DFT-PBEsol predicts that a neutral Ge-on-Te antisite (site 2 of 2) in Ge7SeTe6 [R3] (28-atom cell, from the pure elements) (remark: doubtful) has a defect formation enthalpy ΔHf of 0.99 eV.

DFT (LDA) predicts that a neutral O vacancy in stishovite (SiO2) [P42/mnm] (24-atom cell, O-rich) has a defect formation enthalpy ΔHf of 7.15 eV.

MACE-MPA-0 (machine-learned potential) predicts that a neutral Si monovacancy (VSi) (site 3 of 5) in ordered Ge₀.₃₇₅Si₀.₆₂₅ [P3m1] (32-atom supercell, Si-rich conditions) has a defect formation enthalpy ΔHf of 2.31 eV.

rev-vdW-DF2 gives a neutral N monovacancy (VN) (site 1 of 2) in BN [P6̄m2] (36-atom supercell, B-rich conditions) a defect formation enthalpy ΔHf of 5.25 eV.

DFT (LDA) predicts that a neutral Rb vacancy in rock-salt RbH [Fm-3m] (32-atom cell, H-rich) (remark: doubtful: it includes the strain energy of another functional's geometry) has a defect formation enthalpy ΔHf of 2.88 eV.

PET-OMat-S (machine-learned potential) gives a neutral F monovacancy (VF) (1-fold site) in BiF₅ [I4/m] (24-atom supercell, Bi-rich conditions) (remark: doubtful: it includes the strain energy of another functional's geometry) a defect formation enthalpy ΔHf of -0.80 eV.

MACE-MPA-0 (machine-learned potential) predicts that a neutral Cd monovacancy (VCd) in CdO [Imm2] (in-plane strain: -1% biaxial, plane: (110), cell size: 32 atoms, μ_O at the O-rich limit) has a defect formation enthalpy ΔHf of 1.97 eV.

PET-OMAD-S (machine-learned potential) gives a neutral Zr vacancy in HfZr2TiN4 [P4/mmm] (32-atom cell, from the pure elements) a defect formation enthalpy ΔHf of 3.66 eV.

DFT-PBE gives a neutral Ge vacancy in Hf2Ge [I4/mcm] (under -2% of biaxial strain in the (001) plane, 24-atom cell, Ge-rich) a defect formation enthalpy ΔHf of 2.91 eV.

DFT-PBEsol predicts that a neutral O monovacancy (VO) (site 6 of 6) in ordered Mg₀.₅Zn₀.₅O [P3m1] (36-atom cell, chemical potentials of the pure elements) has a defect formation enthalpy ΔHf of 3.87 eV.

DFT (LDA) gives a neutral O interstitial in SnGeO2 [P4/nmm] (32-atom cell, from the pure elements) a defect formation enthalpy ΔHf of -2.62 eV.

DFT-PBEsol gives a neutral Al monovacancy (VAl) in Al₂Ga₅Sb₇ [Imm2] (28-atom cell, chemical potentials of the pure elements) (remark: doubtful) a defect formation enthalpy ΔHf of 2.03 eV.

MACE-MPA-0 (machine-learned potential) gives neutral antisite Si on the C sublattice (SiC) (site 2 of 8) in HfSi₇C₈ [Pm] (32-atom cell, chemical potentials of the pure elements) a defect formation enthalpy ΔHf of 3.20 eV.

TPSS predicts that a neutral Rb monovacancy (VRb) in Cu₄RbS₃ [P4/mmm] (32-atom cell, chemical potentials of the pure elements) (remark: doubtful: it includes the strain energy of another functional's geometry) has a defect formation enthalpy ΔHf of 2.22 eV.

RPBE predicts that a neutral P vacancy in Al4AsSb2P [Pm] (32-atom cell, from the pure elements) (remark: doubtful: it includes the strain energy of another functional's geometry) has a defect formation enthalpy ΔHf of 3.38 eV.

DFT-PBE predicts that a neutral W monovacancy (VW) in ordered W₀.₅Mo₀.₅O₃ [P4mm] (32-atom cell, chemical potentials of the pure elements) (remark: doubtful) has a defect formation enthalpy ΔHf of 17.92 eV.

DFT-PBEsol predicts that a neutral C monovacancy (v_C) (next to 6 Ti) in VTi₃Si₂C₂ [P3m1] (32-atom cell, chemical potentials of the pure elements) has a defect formation enthalpy ΔHf of 2.74 eV.

DFT-PBE gives a neutral Zn monovacancy (VZn) (site 2 of 3) in Zn₃BeS₄ [R3m] (32-atom cell, chemical potentials of the pure elements) (remark: doubtful: it includes the strain energy of another functional's geometry) a defect formation enthalpy ΔHf of 3.75 eV.

RPBE gives a neutral Ta monovacancy (VTa) in TaKO₃ [Pm3̄m] (35-atom cell, chemical potentials of the pure elements) (remark: doubtful: it includes the strain energy of another functional's geometry) a defect formation enthalpy ΔHf of 17.35 eV.

DFT (r2SCAN) predicts that a neutral P monovacancy (VP) in ordered Al₀.₇₅Ga₀.₂₅P [P4̄3m] (32-atom cell, chemical potentials of the pure elements) (remark: doubtful: it includes the strain energy of another functional's geometry) has a defect formation enthalpy ΔHf of 4.64 eV.

DFT-PBEsol gives a neutral Cd monovacancy (VCd) in ordered Cd₀.₅Zn₀.₅O [R3m] (28-atom cell, chemical potentials of the pure elements) a defect formation enthalpy ΔHf of 4.62 eV.

DFT-PBEsol gives a neutral O monovacancy (VO) (site 3 of 4) in ScLuSi₂O₇ [C2] (33-atom cell, chemical potentials of the pure elements) a defect formation enthalpy ΔHf of 5.50 eV.

DFT-PBE predicts that a neutral In vacancy (next to 6 Au, 1 Hf, 2 In and 3 Zr) in HfZr3Au6In6 [Fmm2] (32-atom cell, from the pure elements) has a defect formation enthalpy ΔHf of 1.47 eV.

DFT-PBEsol gives a neutral N vacancy (site 3 of 8) in GeSi5N8 [Pm] (28-atom cell, from the pure elements) a defect formation enthalpy ΔHf of 3.38 eV.

PBE+D3(BJ) gives neutral antisite Nb on the Se sublattice (NbSe) (site 2 of 4) in W₃NbSe₈ [Pmm2] (24-atom cell, chemical potentials of the pure elements) a defect formation enthalpy ΔHf of 3.15 eV.

PET-OMat-S (machine-learned potential) gives a neutral Sn monovacancy (VSn) (site 2 of 3) in ordered Sn₀.₃₁₂₅Ge₀.₆₈₇₅ [Pmm2] (32-atom supercell, Sn-rich conditions) a defect formation enthalpy ΔHf of 1.97 eV.

DFT (r2SCAN) predicts that a neutral Th vacancy in ThAgPO [P4/nmm] (32-atom cell, from the pure elements) has a defect formation enthalpy ΔHf of 8.16 eV.

SCAN predicts that a neutral Ag vacancy in Li2AgSn [F-43m] (32-atom cell, from the pure elements) (remark: doubtful: it includes the strain energy of another functional's geometry) has a defect formation enthalpy ΔHf of 1.49 eV.

DFT (LDA) gives a neutral Se vacancy (next to 2 Mo and 1 W) in WMoSe4 [Pmma] (24-atom cell, from the pure elements) (remark: doubtful: it includes the strain energy of another functional's geometry) a defect formation enthalpy ΔHf of 3.59 eV.

DFT (r2SCAN) gives a neutral H interstitial in Nb2Cr2CN [P21/m] (24-atom cell, from the pure elements) a defect formation enthalpy ΔHf of 0.12 eV.

DFT-PBEsol predicts that a neutral Pd monovacancy (VPd) (4-fold site) in Pd₆GeSi₂ [P31m] (27-atom cell, chemical potentials of the pure elements) has a defect formation enthalpy ΔHf of 1.43 eV.

DFT-PBEsol gives neutral antisite Y on the Ti sublattice (YTi) in TiYGe [P4/nmm] (24-atom cell, chemical potentials of the pure elements) a defect formation enthalpy ΔHf of 0.87 eV.